Computed values

orthorhombic MgBa2P2 (Cmc21, no. 36), electron carriers
functional: HSE06 with spin–orbit coupling
maximum PF/τ at 300 K with a Seebeck coefficient of at least 100 μV/K in magnitude: 3.6 ×10¹⁰ W/(m K² s)
maximum PF/τ at 600 K with a Seebeck coefficient of at least 100 μV/K in magnitude: 11 ×10¹⁰ W/(m K² s)
maximum PF/τ at 900 K with a Seebeck coefficient of at least 100 μV/K in magnitude: 31 ×10¹⁰ W/(m K² s)

rhombohedral V3CrGaSe8 (R3m, no. 160)
functional: r²SCAN
net magnetization: 0.62 μB per atom

hexagonal CuAgY2O4 (P-6m2, no. 187)
functional: HSE
ion-clamped dielectric constant: 4.14
index of refraction: 2.03
optical anisotropy Δn: 0.090
sub-gap reflectivity R: 0.116
electronic polarizability αe: 15.5 Å³ per formula unit

trirutile VTa2O6
functional: r2SCAN+U
dω/dP of the highest-frequency phonon: 3.8 cm-1/GPa
mode Grüneisen parameter γ of the highest optical phonon: 0.91
γ_min for phonon modes with ω ≥ 50 cm-1: -5.5
bulk modulus: 206 GPa

monoclinic TaMgLaSrO6 (Pc, no. 7), temp. 300 K
functional: r²SCAN
phonon thermal conductivity in the a direction inside one 100 nm grain: 2.4 W m⁻¹ K⁻¹
phonon thermal conductivity in the b direction inside one 100 nm grain: 2.1 W m⁻¹ K⁻¹
grain-interior phonon thermal conductivity parallel to c at 100 nm grain size: 2.4 W m⁻¹ K⁻¹

orthorhombic GaBiS3 (Ama2, no. 40)
functional: r2SCAN and r2SCAN+rVV10
refractive index for polarisation parallel to the a-axis: 2.799
refractive index nb (E ∥ b): 2.342
refractive index for light polarized along the c axis: 2.684

AgInTeS (Cc), holes
functional: r2SCAN with spin–orbit coupling
remark: The undoped crystal's own electrons and holes change the coefficient by 10 μV/K or more up to 10¹⁹ per cm³ at 900 K, and the second set's often at heavier doping and lower temperature too. Those values, of which some even have their sign reversed, hang on the gap, and on giving electrons and holes the same relaxation time. r2SCAN usually makes a gap too narrow. HSE06 gives these bands a gap of 1.09 eV
thermopower S with 1e+18 carriers/cm³ at 600 K: 582 μV/K
thermopower S with 1e+19 carriers/cm³ at 600 K: 396 μV/K
thermopower S with 1e+20 carriers/cm³ at 600 K: 227 μV/K
thermopower S with 1e+21 carriers/cm³ at 600 K: 106 μV/K

K2CuP (Cmcm)
functional: r2SCAN with spin–orbit coupling
remark: The undoped crystal's own electrons and holes change the coefficient by 10 μV/K or more up to 10¹⁸ per cm³ at 900 K, and the second set's often at heavier doping and lower temperature too. Those values hang on the gap, and on giving electrons and holes the same relaxation time. r2SCAN usually makes a gap too narrow. HSE06 gives these bands a gap of 1.88 eV
undoped thermopower S at 900 K with relaxation time inversely proportional to the DOS: -736 μV/K